| Crystal | Space group | System | Theory | Remark | Result | experiment |
|---|---|---|---|---|---|---|
| Cs6Pb5InBr18(012) | P-1, triclinic | - | r2SCAN+rVV10 | - | surface formation energy 0.23 J/m² | - |
| ScHfW3C5 | P3m1, trigonal | - | r²SCAN | - | total magnetic moment per atom 0.00 Bohr magnetons per atom | - |
| BaTi5O11 | P21/c, monoclinic | - | r2SCAN (on a learned potential's structures, which DFT didn't relax again where its forces were small, with any size correction from that potential's own relaxations) | - | lowest energy barrier for long-range migration of interstitial Cu 1.07 eV | - |
| VWO5 | P-1, triclinic | - | r2SCAN+U | - | mass density 5.79 g/cm3; decomposition energy (negative if stable) 9 meV per atom | - |
| Th2N2ClF | R-3m, rhombohedral | - | r2SCAN+rVV10 | - | mass density 8.05 g/cm3; decomposition energy (negative if stable) 87 meV per atom; crystal binding energy relative to isolated atoms 6.84 eV per atom | - |
| RbKTa2Te2O12(112) | C2221, orthorhombic | - | r²SCAN | perhaps lowered by a distortion | surface formation energy 1.17 J/m² | - |
| PbTiO4 | Pca21, orthorhombic | - | G₀W₀@r2SCAN | - | computed G0W0 band gap 2.37 eV | - |
| CaAu3Ga4 | P4/mmm, tetragonal | - | r2SCAN+rVV10 | - | total magnetic moment per atom 0.00 Bohr magnetons per atom | - |
| LiY7Si8 | Pmmn | - | r²SCAN | - | formation energy -0.80 eV per atom | - |
| ordered ThGe0.5Si1.5(001) | Imm2, orthorhombic | - | RPBE | - | ΔE_N (RPBE) -0.42 eV | - |
| LiBiO2(OH)2 | P21/c, monoclinic | - | HSE06 | - | computed Eg (direct) 2.39 eV | - |
| LiAgB2S4 | I-4, tetragonal | - | r²SCAN | - | computed bandgap 2.37 eV | - |
| Sr3CdO4 | I-43m, cubic | - | r²SCAN | - | formation energy -2.53 eV per atom | - |
| La4RhSn4(10-1) | C2/m, monoclinic | - | r²SCAN | - | surface formation energy 0.80 J/m² | - |
| NaLiTlMgSbSe4 | P63mc, hexagonal | - | r2SCAN+rVV10 | - | G-modulus 20 GPa; Young modulus 51 GPa | - |
| NaSn6Ge24MoTe32 | Cm | - | r2SCAN+rVV10 | - | V/N 28.3 Å³ per atom | - |
| orthorhombic AgInS2 | - | - | r2SCAN+rVV10 | - | bulk modulus B0 62 GPa | AgInS2 (chalcopyrite, I-42d): bulk modulus 54.1 GPa |
| monoclinic double perovskite La2MgHfO6(010) | - | against: GaAs | band alignment (HSE06, as a correction to r2SCAN) | about 1.1 eV more on a face of like energy | barrier height for electron injection from GaAs (HSE06) 3.12 eV | - |
| NaLiMg3Zn3Be4Sc2Se14 | Pm, monoclinic | - | HSEsol | - | computed bandgap 2.12 eV | - |
| CsTa16C8P4Se8 | P-6m2, hexagonal | - | r²SCAN | - | V/N 18.4 Å³ per atom | - |
| NaZr2Mo2Ge2O | P4/nmm, tetragonal | - | a learned potential, on a structure that the potential relaxed and DFT didn't | - | equilibrium volume V0 from ML force field relaxation only (no DFT relaxation) 17.11 Å³ per atom; E_f (MLIP energy and geometry, not DFT-relaxed) -0.971 eV per atom; machine-learned force field energy above the hull of competing phases (MLFF-optimised geometry, not optimised by DFT) 166 meV per atom | - |
| Ba9Sn4O17 | I-4, tetragonal | - | r²SCAN | - | V/N 16.8 Å³ per atom | - |
| Ho2O2Te | I4/mmm, tetragonal | - | r2SCAN+rVV10 | 4f moments left out | total magnetic moment per atom 0.00 Bohr magnetons per atom | - |
| BaSr2BiBr3(100) | P4/mmm, tetragonal | - | r²SCAN | - | surface formation energy 0.27 J/m² | - |